{"compound": "a-HfO₂ with a surface OH coverage of 6.7 per nm²", "system": "reaction O-H* + Y(MeCp)3 → O-Y(MeCp)2* + MeCpH (Y(MeCp)3 = tris(methylcyclopentadienyl)yttrium) at a full inhibitor layer of butanethiol (bound by BuSH + OH* → C4H9S* + H2O; 3.3 per nm²), less one molecule per cell,, surface cell area 1.19 nm², p = 10 Pa", "method": "transition-state theory on ωB97M-V//r²SCAN+rVV10", "remark": "not checked against measurements; an unconfirmed saddle; one patch of a glass that a learned potential made; the separated products may be too high; with estimated vibrations", "log10 of the net rate per site in s⁻¹, ignoring competing reactions (150 °C)": 1.4, "log10 of the net rate per site in s⁻¹, ignoring competing reactions (250 °C)": 3.3, "log10 of the net rate per site in s⁻¹, ignoring competing reactions (350 °C)": 2.6}